DFT results

Calculations on NH$_{3}$ adsorbed on fluorinated bixbyite In$_{2}$O$_{3}$(111) with 3.4 bridging F per nm² (molecularly adsorbed at 0.56 per nm²) with RPA@PBEsol//r²SCAN+rVV10 (remark: not checked against measurements) yield an E$_{ads}$ (negative for stable adsorption) of -1.19 eV.

With r²SCAN+rVV10, we obtain for PhSH adsorbed on amorphous SiO2 with 2.1 OSiMe3 and 2.1 OH per nm² (molecularly adsorbed at 0.69 per nm²) (remark: not checked against measurements; one small patch, and a learned potential made the glass) an E$_{ads}$ (negative for stable adsorption) of -0.62 eV.

Calculations on NH$_{3}$ on acac-precovered Ir(111) (1.9 acac/nm²) (1.61 nm² cell, acac: acetylacetonate) with RPBE//rev-vdW-DF2 (remark: the same calculation in rev-vdW-DF2 missed its lab check on clean surfaces) yield an adsorption energy (negative values indicate binding) of -0.59 eV.

With r²SCAN+rVV10, we obtain for Al(NMe2)3 adsorbed on bare Si(100), with buckled dimers (p(2×2)) (coverage 0.85 per nm², intact) (remark: this method missed its lab check; counts from the monomer, though the vapour can be largely dimers) an E$_{ads}$ (negative for stable adsorption) of -3.94 eV.

Calculations on benzotriazole adsorbed on bare monoclinic ZrO2(-111) (molecularly adsorbed at 0.75 per nm²) with r²SCAN+rVV10 yield an E$_{ads}$ (negative for stable adsorption) of -1.71 eV.

Calculations on EtNH2 adsorbed on fluorinated α-Al2O3(0001), with 15.3 bridging F per nm² (molecularly adsorbed at 0.73 per nm²) with HSE06-D3//r²SCAN+rVV10 (remark: not checked against measurements) yield an E$_{ads}$ (negative for stable adsorption) of -0.33 eV.

Calculations on NHNH adsorbed on Rh(111) with optB88-vdW//rev-vdW-DF2 (remark: the same calculation in rev-vdW-DF2 missed its lab check) yield an adsorption energy (negative values indicate binding) of -1.94 eV and an energy of formation from NH$_{3}$(g) and H$_{2}$(g) of 1.24 eV.

With optB88-vdW//rev-vdW-DF2, we obtain for SiF$_{2}$I$_{2}$(ads) on CoSi$_{2}$(111) with Si termination (remark: the same calculation in rev-vdW-DF2 missed its lab check) an adsorption energy (negative values indicate binding) of -0.59 eV and a formation energy (gas-phase reference states: HF, SiH$_{4}$, HI, H$_{2}$) of -4.49 eV.